tetragonal Mo5Si3 (I4/mcm) (structure type W5Si3, shear plane (010), shear direction [001], other σ_ij = 0) was studied in PBEsol, where its true shear stress at a shear strain of 1.4% equals 1.59 GPa, its true shear stress at a shear strain of 3.5% equals 3.94 GPa, its true shear stress at a shear strain of 7% equals 7.68 GPa, its true shear stress at a shear strain of 10.5% equals 11.1 GPa, its true shear stress at a shear strain of 14% equals 13.9 GPa and its true shear stress at a shear strain of 17.5% equals 15.8 GPa.
Within r2SCAN, NaCl (Fm-3m) (in shear on (110) along [1-10], other stresses relaxed) is found to have a true shear stress at a shear strain of 1.4% of 0.33 GPa, a true shear stress at a shear strain of 3.5% of 0.83 GPa, a true shear stress at a shear strain of 7% of 1.62 GPa, a true shear stress at a shear strain of 10.5% of 2.21 GPa and a true shear stress at a shear strain of 14% of 2.66 GPa.
WC (P-6m2) (WC-type structure, under a constant hydrostatic pressure of 4 GPa, in shear on (0001) along [1-100], other stresses relaxed, stress and strain counted from the hydrostatic state) was studied in PBEsol, where its true shear stress at a shear strain of 17.5% equals 37.6 GPa and its true shear stress at a shear strain of 21% equals 33.9 GPa.
Os (P63/mmc) (in shear on (0001) along [1-100], other stresses relaxed) was studied in RPBE, where its true shear stress at a shear strain of 1.4% equals 3.49 GPa, its true shear stress at a shear strain of 3.5% equals 8.60 GPa, its true shear stress at a shear strain of 7% equals 16.2 GPa, its true shear stress at a shear strain of 8.8% equals 19.2 GPa, its true shear stress at a shear strain of 10.5% equals 21.4 GPa and its true shear stress at a shear strain of 12.2% equals 22.1 GPa.
An ordered substitutional alloy with Ga occupying 1/16 of the Ge sites in Ge (Fd-3m) (neutral Ge15Ga supercell, space group F-43m, (111)[11-2] shear, all other stress components relaxed) was studied in PBEsol, where its true shear stress at a shear strain of 1.4% equals 0.42 GPa, its true shear stress at a shear strain of 3.5% equals 1.08 GPa, its true shear stress at a shear strain of 7% equals 2.06 GPa, its true shear stress at a shear strain of 10.5% equals 3.00 GPa, its true shear stress at a shear strain of 14% equals 3.79 GPa and its true shear stress at a shear strain of 17.5% equals 4.35 GPa.
An ordered substitutional alloy with B occupying 1/4 of the Al sites in AlN (P63mc) (wurtzite, neutral Al3BN4 cell (Cm), whole (0001) planes of B, shear on the (10-10) plane in the [-12-10] direction, other stresses relaxed) was studied in RPBE (remark: the cell distorts with no load, and only one orientation of that was followed; B has broken a bond, so the cell is no longer wurtzite), where its true shear stress at a shear strain of 21% equals 11.0 GPa, its true shear stress at a shear strain of 22.8% equals 10.8 GPa and its true shear stress at a shear strain of 24.5% equals 10.4 GPa.
Within RPBE, Co (P63/mmc) (in shear on (10-10) along [0001], other stresses relaxed) is found to have a true shear stress at a shear strain of 9.6% of 5.68 GPa and a true shear stress at a shear strain of 10.5% of 5.30 GPa.
cubic TaC (Fm-3m) (sheared along [11-2] on (111), cell otherwise free to relax) was studied in RPBE (remark: past the first instability in r2SCAN), where its true shear stress at a shear strain of 35% equals 49.1 GPa, its true shear stress at a shear strain of 38.5% equals 51.2 GPa, its true shear stress at a shear strain of 42% equals 52.7 GPa, its true shear stress at a shear strain of 45.5% equals 53.2 GPa, its true shear stress at a shear strain of 49% equals 53.0 GPa and its true shear stress at a shear strain of 52.5% equals 51.7 GPa.
cubic BeSe (F-43m) (sheared along [-1-12] on (111), cell otherwise free to relax) was studied in r2SCAN, where its true shear stress at a shear strain of 21% equals 11.5 GPa, its true shear stress at a shear strain of 24.5% equals 13.2 GPa, its true shear stress at a shear strain of 28% equals 14.2 GPa, its true shear stress at a shear strain of 29.8% equals 14.3 GPa, its true shear stress at a shear strain of 30.6% equals 14.1 GPa and its true shear stress at a shear strain of 31.5% equals 12.8 GPa.
hexagonal InN (P63mc) (wurtzite-type, sheared along [-12-10] on (10-10) with the remaining stresses relaxed to zero) was studied in PBEsol, where its true shear stress at a shear strain of 21% equals 8.55 GPa, its true shear stress at a shear strain of 24.5% equals 8.75 GPa, its true shear stress at a shear strain of 26.2% equals 8.64 GPa and its true shear stress at a shear strain of 28% equals 8.28 GPa.
Within r2SCAN, cubic CoSi2 (Fm-3m) (fluorite type, negative pressure of −2 GPa, shear on (001) toward [110], other stresses free to relax, stress and strain taken from the dilated cell) is found to have a true shear stress at a shear strain of 1.4% of 1.39 GPa, a true shear stress at a shear strain of 3.5% of 3.50 GPa, a true shear stress at a shear strain of 7% of 6.78 GPa and a true shear stress at a shear strain of 10.5% of 9.28 GPa.
trigonal ZrS2 (P-3m1) (1T, (0001)[-1100] shear, other stresses relaxed) was studied in optB88-vdW (remark: the indices depend on the axes' setting, which may be turned 180° about c from the usual one), where its true shear stress at a shear strain of 1.4% equals 0.14 GPa, its true shear stress at a shear strain of 3.5% equals 0.35 GPa, its true shear stress at a shear strain of 7% equals 0.66 GPa, its true shear stress at a shear strain of 10.5% equals 0.83 GPa, its true shear stress at a shear strain of 12.2% equals 0.85 GPa and its true shear stress at a shear strain of 14% equals 0.85 GPa.
Within PBEsol, cubic CdSe (F-43m) (sheared along [11-2] on (111), cell otherwise free to relax) is found to have a true shear stress at a shear strain of 1.4% of 0.15 GPa, a true shear stress at a shear strain of 3.5% of 0.36 GPa, a true shear stress at a shear strain of 7% of 0.68 GPa, a true shear stress at a shear strain of 10.5% of 0.94 GPa, a true shear stress at a shear strain of 14% of 1.16 GPa and a true shear stress at a shear strain of 17.5% of 1.34 GPa.
Within RPBE, tetragonal In (I4/mmm) (bct structure, shear on the (011) plane in the [100] direction, remaining stresses relaxed to zero) (remark: in r2SCAN the structure is unstable, or nearly so, even before it's strained; so low a stress is rough, and there may be a later peak) is found to have a true shear stress at a shear strain of 1.4% of 0.02 GPa, a true shear stress at a shear strain of 3.5% of 0.03 GPa, a true shear stress at a shear strain of 7% of 0.11 GPa, a true shear stress at a shear strain of 10.5% of 0.24 GPa, a true shear stress at a shear strain of 14% of 0.37 GPa and a true shear stress at a shear strain of 17.5% of 0.44 GPa.
orthorhombic Rh2Si (Pnma) (Co2Si-type cell with c > a > b, [001] shear loading on (010), otherwise stress-free) was studied in PBEsol, where its true shear stress at a shear strain of 1.4% equals 1.46 GPa, its true shear stress at a shear strain of 3.5% equals 3.61 GPa, its true shear stress at a shear strain of 7% equals 6.85 GPa, its true shear stress at a shear strain of 10.5% equals 9.36 GPa, its true shear stress at a shear strain of 12.2% equals 10.3 GPa and its true shear stress at a shear strain of 14% equals 10.9 GPa.
Within RPBE, cubic RuSi (Pm-3m) (sheared along [001] on the (110) plane with hydrostatic pressure held at 8 GPa, remaining stresses relaxed, stress and strain referenced to the hydrostatically compressed crystal) is found to have a true shear stress at a shear strain of 1.4% of 1.09 GPa, a true shear stress at a shear strain of 3.5% of 2.93 GPa, a true shear stress at a shear strain of 7% of 6.35 GPa and a true shear stress at a shear strain of 10.5% of 9.74 GPa.
Within RPBE, Ge3N4 (P63/m) (β-Si3N4-type structure, in shear on (01-10) along [0001], other stresses relaxed) is found to have a true shear stress at a shear strain of 1.4% of 0.93 GPa, a true shear stress at a shear strain of 3.5% of 2.30 GPa, a true shear stress at a shear strain of 7% of 4.54 GPa, a true shear stress at a shear strain of 10.5% of 6.63 GPa, a true shear stress at a shear strain of 14% of 8.58 GPa and a true shear stress at a shear strain of 17.5% of 10.2 GPa.
tetragonal MgF2 (P42/mnm) (rutile-type structure, shear on (010) along [001], other stresses relaxed) was studied in PBEsol, where its true shear stress at a shear strain of 1.4% equals 0.73 GPa, its true shear stress at a shear strain of 3.5% equals 1.83 GPa, its true shear stress at a shear strain of 7% equals 3.62 GPa, its true shear stress at a shear strain of 10.5% equals 5.32 GPa, its true shear stress at a shear strain of 14% equals 6.92 GPa and its true shear stress at a shear strain of 17.5% equals 8.36 GPa.
ZrO2 (P21/c) (baddeleyite structure, axes a < b < c, β = 99°, in shear on (011) along [100], other stresses relaxed) was studied in r2SCAN, where its true shear stress at a shear strain of 1.4% equals 1.34 GPa, its true shear stress at a shear strain of 3.5% equals 3.30 GPa, its true shear stress at a shear strain of 7% equals 6.43 GPa, its true shear stress at a shear strain of 10.5% equals 9.28 GPa, its true shear stress at a shear strain of 12.2% equals 10.5 GPa and its true shear stress at a shear strain of 14% equals 11.6 GPa.
Within RPBE, InAs (F-43m) (in shear on (110) along [1-10], other stresses relaxed) is found to have a true shear stress at a shear strain of 42% of 4.03 GPa and a true shear stress at a shear strain of 45.5% of 3.92 GPa.
tetragonal NbAl3 (I4/mmm) (D022 structure, shear on the (010) plane in the [100] direction, remaining stresses relaxed to zero) was studied in PBEsol, where its true shear stress at a shear strain of 1.4% equals 2.01 GPa, its true shear stress at a shear strain of 3.5% equals 4.99 GPa, its true shear stress at a shear strain of 7% equals 9.77 GPa, its true shear stress at a shear strain of 10.5% equals 14.1 GPa, its true shear stress at a shear strain of 14% equals 17.9 GPa and its true shear stress at a shear strain of 17.5% equals 21.1 GPa.
Within RPBE, cubic NbN (Fm-3m) (sheared along [1-10] on the (110) plane with hydrostatic pressure held at 4 GPa, remaining stresses relaxed, stress and strain referenced to the hydrostatically compressed crystal) (remark: in r2SCAN the structure is unstable, or nearly so, even before it's strained) is found to have a true shear stress at a shear strain of 1.4% of 3.69 GPa, a true shear stress at a shear strain of 3.5% of 8.61 GPa, a true shear stress at a shear strain of 7% of 15.8 GPa, a true shear stress at a shear strain of 10.5% of 20.9 GPa, a true shear stress at a shear strain of 14% of 23.4 GPa and a true shear stress at a shear strain of 17.5% of 24.2 GPa.
Within r2SCAN, NbP (I41md) (NbAs-type structure, in shear on (001) along [110], other stresses relaxed) is found to have a true shear stress at a shear strain of 1.4% of 1.55 GPa, a true shear stress at a shear strain of 3.5% of 3.88 GPa, a true shear stress at a shear strain of 7% of 7.74 GPa, a true shear stress at a shear strain of 10.5% of 11.3 GPa, a true shear stress at a shear strain of 14% of 14.3 GPa and a true shear stress at a shear strain of 17.5% of 16.3 GPa.